{"compound": "CO on bare low-quartz SiO2(0001) with siloxane bridges", "system": "molecular adsorption, coverage 0.70 nm⁻²", "method": "r2SCAN+rVV10", "net Bader charge on the adsorbate [e]": 0.00, "vacuum level shift on adsorption [eV]": 0.02}
{"compound": "MoHCl3 adsorbate on Mo(110)", "method": "rev-vdW-DF2", "remark": "some starts fell apart, so it may be short-lived", "net Bader charge on the adsorbate [e]": -1.37, "work function change on adsorption (one adsorbate per 1.12 nm²) [eV]": -0.14, "highest harmonic wavenumber of the adsorbate [cm-1]": 1405}